Computed values

| Crystal | Space group | Theory | ΔEf [eV per atom] |
|---|---|---|---|
| IrNb6Si | Pm-3 | r²SCAN | -0.4 |
| BeAl2GeN4 | Pmn21 | r²SCAN | -1.2 |
| ordered Hf1.5Ti2.5N5 | C2/m | r²SCAN | -1.8 |
| Au2PtS4 | Fmmm | r2SCAN+rVV10 | 0.0 |
| Zn3Hg4Se2S5 | C2 | r²SCAN | -0.5 |
| Ge3TeSe2 | P3m1 | r2SCAN+rVV10 | -0.1 |
| Cs8Sb | I4/m | r²SCAN | -0.2 |
| Cu2BiO4 | P2/m | r2SCAN+U | -0.8 |
| K2Cr3Hf4Si3O24 | C2 | PBE0 | -2.6 |
| LiPb2TeO6 | R-3 | r²SCAN | -1.3 |
| carbon dioxide phase I | - | rev-vdW-DF2 | -1.4 |
| ordered Sr0.5Ca0.5MnBiH | Pmma | HSE | -0.6 |
| Ni3Hg2TeO8 | R-3m | r2SCAN+U | -1.0 |
| LiNa2Cl2 | P-3m1 | r2SCAN+rVV10 | -1.7 |
| MnPt5 | Cmmm | r²SCAN | -0.4 |
| SrCaCo2N2 | Pmmm | r²SCAN | -0.6 |